- thermal ALD of CuAl2 on Al/Cu-terminated θ-CuAl2(101) from [Cu(Me-amd)]2, then AlH3(N(CH3)3), doses: 10 Pa for 2 s then 100 Pa for 10 s, with 5 s purges, Me-amd: N,N'-dimethylacetamidinate: a mean-field microkinetic model on optB88-vdW//rev-vdW-DF2 (worse than guessing on published processes) (remark: this model missed its lab check; growth from the precursor alone may be false; the precursor already loosens a ligand as it lands; the model has no sink for the precursor's carbon, so any that stays limits growth; saturation is unsure, as dense layers rebuild the surface; the cycles deposit an excess of the co-reactant's metal, off the film's composition, with solid AlN favoured; the amount may depend on the film's assumed reach; the co-reactant alone keeps depositing its own metal) net Al gain per ALD cycle at a substrate temperature of 300 °C 1.3e+06 atoms/nm², net Cu gain per ALD cycle at a substrate temperature of 300 °C 9.0 atoms/nm²
- thermal ALD of Ni2Al3 on Al-terminated Ni2Al3(10-11) from Ni(iPr-dad)2, then Al(CH3)3, then H2, doses: 10 Pa for 2 s then 100 Pa for 10 s then 100 Pa for 10 s, with 5 s purges, iPr-dad: 1,4-diisopropyl-1,4-diazabutadiene: a mean-field microkinetic model on rev-vdW-DF2 (worse than guessing on published processes) (remark: this model missed its lab check; the precursor already loosens a ligand as it lands; the model has no sink for the precursor's carbon, so any that stays limits growth; saturation is unsure, as dense layers rebuild the surface; no growth of Ni2Al3, with solid AlN favoured; that may be false, as this functional puts deposition too far uphill; the amount may depend on the film's assumed reach) net Al gain per ALD cycle at a substrate temperature of 100 °C 0.00 atoms/nm², net Ni gain per ALD cycle at a substrate temperature of 100 °C 0.00 atoms/nm²
- NiAl by thermal atomic layer deposition, Ni(CH2CHCH2)Cp, Al(CH<sub>3</sub>)<sub>3</sub>, H<sub>2</sub> (ABC sequence), on Al-terminated NiAl(100), doses: 10 Pa for 2 s then 100 Pa for 10 s then 100 Pa for 10 s, with 5 s purges: a mean-field microkinetic model on rev-vdW-DF2 (worse than guessing on published processes) (remark: this model missed its lab check; growth from the precursor alone may be false; the precursor already loosens a ligand as it lands; the model has no sink for the precursor's carbon, so any that stays limits growth; saturation is unsure, as dense layers rebuild the surface; no growth of NiAl, with solid C favoured; that may be false, as this functional puts deposition too far uphill) net Al gain per ALD cycle at a substrate temperature of 100 °C 0.00 atoms/nm², net Ni gain per ALD cycle at a substrate temperature of 100 °C 0.0060 atoms/nm²